Computed values

Ti5Pd [#10]; rev-vdW-DF2; mean density of states in a window of roughly ±0.4 eV centred on E_F: 1.437 states/eV per atom
YCu4Ga6 [P-6m2]; r²SCAN; mean density of states in a window of roughly ±0.4 eV centred on E_F: 0.292 states/eV per atom
Ti3SnC [#63], neutral C vacancy, cell size N_atoms = 30; HSE; mean density of states in a window of roughly ±0.4 eV centred on E_F: 0.533 states/eV per atom
Ca6MoO8 [#139], In-for-Ca substitution, substitution level 1/12; r²SCAN; mean density of states in a window of roughly ±0.4 eV centred on E_F: 0.210 states/eV per atom; spin polarisation near the Fermi level: 77.62 %; total spin moment per cell: 4.51 Bohr magnetons; maximum local spin moment: 1.853 Bohr magnetons
La2Fe2GeSi [P4mm], neutral Ge-on-Si antisite, 24-atom cell; HISS; mean density of states in a window of roughly ±0.4 eV centred on E_F: 0.615 states/eV per atom
CaPdNi3B [P6/mmm], C substituting for B, 1 in 6; r2SCAN+rVV10+SOC; mean density of states in a window of roughly ±0.4 eV centred on E_F: 0.510 states/eV per atom
Ir2RhPt [#123], neutral Pt-on-Rh antisite, cell size N_atoms = 32; HSE; mean density of states in a window of roughly ±0.4 eV centred on E_F: 1.008 states/eV per atom
Nb4Ir3Rh [Pmmm], neutral B interstitial, 32-atom cell; GGA-PBEsol; mean density of states in a window of roughly ±0.4 eV centred on E_F: 0.733 states/eV per atom
TiZn6 [#166]; GGA-PBEsol; mean density of states in a window of roughly ±0.4 eV centred on E_F: 0.443 states/eV per atom
Ta2Fe3Sn [#194], neutral Ta vacancy, cell size N_atoms = 36; HSE; mean density of states in a window of roughly ±0.4 eV centred on E_F: 0.582 states/eV per atom; spin polarisation near the Fermi level: -6.59 %; total spin moment per cell: 46.89 Bohr magnetons; maximum local spin moment: 3.022 Bohr magnetons
Pt4CuSe8 [#166]; HSE; mean density of states in a window of roughly ±0.4 eV centred on E_F: 0.165 states/eV per atom
Mg7CuSi4 [#2], closely spaced dopants; HSE; mean density of states in a window of roughly ±0.4 eV centred on E_F: 0.214 states/eV per atom